HSE06 on r²SCAN geometries gives an In atom (bonded to 5 O at 2.06 to 2.24 Å) in In-Ga-Zn oxide (amorphous, 3:1:1 metal atomic ratio) (quenched sample no. 5, free of defects) (remark: such values missed their lab check, which had only other elements; a learned potential made the glass) a ¹¹⁵In quadrupolar coupling constant C_Q of -187 MHz.